gaseous MnCp(C2H4)(CO)2⁺, doublet, cation of: dicarbonyl(cyclopentadienyl)(ethylene)manganese; ωB97X-D3(BJ); Hirshfeld α − β electron population of the cyclopentadienyl ligand 0.00; stockholder spin population of the C2H4 ligand 0.02; minimum stockholder (Hirshfeld) spin population summed over C and O of one carbonyl ligand -0.02; highest CO ligand spin population (Hirshfeld) 0.01